Calculated properties

Crystal  Space group  System  Functional  E_vac − EF [eV]
TiV2C2  -  thin film exposing the (11-20) face, with a thickness of about 7 Å, orientation given in the ordered crystal's own axes  r²SCAN  3.57
Ta2Co3Sn  P63/mmc  (10-10) surface, 12.9 Å film  r2SCAN+rVV10  4.57
HfAgZn  -  thin film exposing the (10-10) face, ca. 13 Å thick, in the ordered crystal's own setting, outermost Ag sites occupied by Cd  optB88-vdW  4.47
SrZn2  P63/mmc  (10-10) surface, 10.0 Å thin film  r²SCAN  2.40